gaseous EtCHO, name: propanal; ωB97M-V//ωB97X-D3(BJ); vertical ionization energy 9.99 eV; adiabatic ionization energy 9.84 eV
gaseous SiMe2(SiMe3), name: dimethyl(trimethylsilyl)silicon; r²SCAN-D4//ωB97X-D3(BJ) (remark: not checked against measurements); vertical ionization energy 6.95 eV; adiabatic ionization energy 6.17 eV; vertical electron affinity 0.36 eV; adiabatic electron affinity 0.95 eV; anion vertical detachment energy 1.50 eV
gaseous AsHBr2, name: dibromoarsine; PBE0-D3(BJ)//ωB97X-D3(BJ); vertical ionization energy 9.75 eV
gaseous GaMe(OSiMe3), name: methyl(trimethylsiloxo)gallium; r²SCAN-D4//ωB97X-D3(BJ) (remark: not checked against measurements); vertical ionization energy 7.48 eV; adiabatic ionization energy 6.40 eV; vertical electron affinity 1.00 eV; adiabatic electron affinity 1.48 eV; anion vertical detachment energy 1.82 eV